r²SCAN + Boltzmann transport with a constant relaxation time run on C14 ZrOs₂, r2SCAN-optimized geometry (remark: this method missed its lab check on Hall coefficients for a constant mean free path) finished: ordinary low-field Hall coefficient RH for B ∥ a at 295 K (negative for electrons) = 2.47 ×10⁻¹⁰ m³/C, normal Hall coefficient at 295 K in a weak magnetic field parallel to c (negative for n-type conduction) = -6.81 ×10⁻¹⁰ m³/C, direction-averaged ordinary low-field Hall coefficient RH at 295 K (negative for electrons) = -0.623 ×10⁻¹⁰ m³/C
LDA run on perovskite CaTiO3 with 1 Sc for Ti and 1 Nb for Ti in 8 formula units, lowest arrangement found, stress-free, space group P1, pseudocubic axes a ≤ b ≤ c (remark: the same calculation in r2SCAN+rVV10 missed its lab check; the cell is polar, so this may be a frozen ferroelectric's response) finished: polar soft-mode frequency ωSM along a = 60 cm^-1, soft TO mode frequency for E ∥ b = 70 cm^-1, soft phonon frequency for polarization along c = 60 cm^-1, relative contribution of the soft mode to the lattice dielectric constant along a = 0.13, soft-mode fraction of the ionic dielectric tensor component ε_ion,bb = 0.24, relative weight of the soft mode in the phonon part of the permittivity (E ∥ c) = 0.33
HISS run on an O vacancy with added F near the interface of amorphous SiO2 on amorphous InGaZnO4 (model 2), 0.5 Å into the amorphous SiO2 from interface 2 (remark: one site in one model; includes a wider rearrangement of the stack; not checked against measurements) finished: energy gain on capture of a free F atom (positive if bound) without change of the charge state +1 = 6.82 eV, E_bind of F (isolated-atom reference, positive = stable against loss of the atom), EF at the amorphous InGaZnO₄ VBM = 3.22 eV, E_bind of F (isolated-atom reference, positive = stable against loss of the atom), EF at mid-gap of amorphous InGaZnO₄ = 4.99 eV, binding energy with respect to atomic F (positive = exothermic binding) at EF = EC of amorphous InGaZnO₄ = 6.19 eV
HSE06 on r²SCAN+rVV10 geometries run on wurtzite AlN with Sc on 8.33% of the cation sites, (0001) film at -1% biaxial strain, one quasi-random Al44Sc4N48 cell (remark: this method missed its lab check) finished: calculated bandgap (counting any defect levels) = 5.68 eV
r²SCAN-D4//PBE0-D3(BJ) run on gas-phase reaction AsH2(OtBu) → AsH2(OH) + Me2C=CH2 (remark: not checked against measurements) finished: one-step activation enthalpy at 298 K = 202.1 kJ/mol
LC-ωPBE-D3(BJ)/SMD//B3LYP-D4 with no outer waters and a literature proton hydration energy run on C₂H₆NO₂⁺ = C₂H₅NO₂ + H⁺ in aqueous solution, ligand, in any protonation state: acetohydroxamate (remark: the same calculation in ωB97M-V/SMD missed its lab check; the method's mean absolute error on like measurements is 3.8 log units) finished: acid dissociation constant (pKa) at 25 °C = -3.9
HSE06 + Boltzmann transport with a constant relaxation time run on LaAlSi₂ (P-3m1, #164), r2SCAN-optimized geometry (remark: the same calculation in r2SCAN missed its lab check on Hall coefficients for a constant mean free path; so anisotropic that a polycrystal's value can lie far from the mean) finished: ordinary low-field Hall coefficient RH for B ∥ a at 295 K (negative for electrons) = 0.763 ×10⁻¹⁰ m³/C, normal Hall coefficient at 295 K in a weak magnetic field parallel to c (negative for n-type conduction) = -6.03 ×10⁻¹⁰ m³/C, direction-averaged ordinary low-field Hall coefficient RH at 295 K (negative for electrons) = -1.50 ×10⁻¹⁰ m³/C
HSE06 on r²SCAN geometries run on a-InGaZnO₄, In atom (bonded to 6 O; 3.76 Å from the defect) at an O vacancy holding one H (charge -1; as H on metal; the missing O was bonded to 1 In, 1 Ga and 2 Zn; nearest metals Ga at 2.0 Å, In at 2.1 Å, Zn at 2.3 Å, Zn at 2.4 Å and In at 3.6 Å) (remark: such values missed their lab check, which had only other elements; a learned potential made the glass; it may ionize in a larger cell; metals trap two of the electrons, and in HSE06 such forms are almost never as stable as charge +1; the sign means little, as η is near 1) finished: ¹¹⁵In C_Q = 103 MHz
HSE06 run on diamond cubic silicon, Ni_Si, most stable configuration of each charge state (remark: the spin is unsure; a charge isn't stable at this strain) finished: strain-induced change in formation energy of the defect in charge state -2 with the Fermi level at the valence band maximum, most favourable orientation, (001) biaxial strain of -2% = -365 meV, strain-induced change in formation energy of the defect in charge state -2 with the Fermi level at the valence band maximum, most favourable orientation, (001) biaxial strain of +2% = -359 meV
PBE0-D3(BJ)//ωB97X-D3(BJ) run on the gas-phase dissociative ionization e⁻ + PCl2(OSiMe3) → PCl2 + OSiMe3⁺ (rearranged) + 2 e⁻ (remark: not checked against measurements) finished: reaction threshold energy from thermochemistry at 0 K = 10.28 eV
r²SCAN+rVV10 run on indium-doped wurtzite AlN (33.3% of cation sites), no applied stress, one quasirandom Al₃₂In₁₆N₄₈ supercell, lowest-energy route found for polarity inversion of 48 f.u., path unconstrained (remark: not checked against measurements) finished: transition-state energy for polarization switching, relative to the initial polar state = 95.4 meV per formula unit
binary-encounter-Bethe (BEB) theory on Hartree-Fock orbitals with an ωB97M-V threshold run on gaseous OsCl3, name: osmium trichloride (remark: not checked against measurements; Hartree-Fock's electronic state may differ from DFT's) finished: total electron impact ionisation cross-section at 10 eV = 0.0312 Å², total electron impact ionisation cross-section at 12 eV = 0.195 Å², total electron impact ionisation cross-section at 15 eV = 1.40 Å², total electron impact ionisation cross-section at 20 eV = 4.63 Å², total electron impact ionisation cross-section at 30 eV = 9.04 Å², total electron impact ionisation cross-section at 50 eV = 12.7 Å²
HSE06-D3(BJ)//r²SCAN+rVV10 run on α-cristobalite SiO₂(101) surface with a coverage of 4.9 F/nm², etch step (*O)2SiF2 + CH3F(g) → (*O)SiF3 + *OCH3 (CH3F breaking the Si-O back bond; once the site has reacted with 1 HF), 1.63 nm² supercell (remark: r2SCAN+rVV10 missed its lab check on barriers) finished: ΔE‡ relative to the adsorbed reactants = 2.84 eV, transition-state energy minus the sum of the isolated reactant energies = 2.60 eV, activation energy of the reverse reaction = 2.83 eV, overall forward barrier (maximum energy rise between any two states in reaction order) = 2.84 eV
rev-vdW-DF2 run on the reaction SiH3CH3* → CH3* + SiH3* on Ru/Si-terminated CsCl-type RuSi(110) (remark: not checked against measurements) finished: reaction energy for separately adsorbed reactants and products = 0.69 eV
collision-limit rate theory on PBE0-D3(BJ)//ωB97X-D3(BJ) run on ligand-exchange pathway from CuI + Zn(C₂H₅)₂ to Cu(C₂H₅) + Zn(C₂H₅)I in the gas phase (remark: not checked against measurements; no saddle was found, and the real rate may be far lower) finished: log10 of an upper limit on the rate constant (cm³ molecule⁻¹ s⁻¹) at 100 °C in the high-pressure limit = -9.8, log10 of an upper limit on the rate constant (cm³ molecule⁻¹ s⁻¹) at 200 °C in the high-pressure limit = -9.7, log10 of an upper limit on the rate constant (cm³ molecule⁻¹ s⁻¹) at 300 °C in the high-pressure limit = -9.7, log10 of an upper limit on the rate constant (cm³ molecule⁻¹ s⁻¹) at 400 °C in the high-pressure limit = -9.6
r²SCAN+rVV10//rev-vdW-DF2 run on the reaction cyclo[C(CHC)CHCCHCHCH]* + O* → cyclo[C(CHC)CCCHCHCH]* + OH* on Ru(10-11) (remark: the same calculation in rev-vdW-DF2 missed its lab check; the barrier may be too low, as DFT didn't follow the whole path) finished: activation energy Ea (reference: reactants adsorbed separately) = 1.76 eV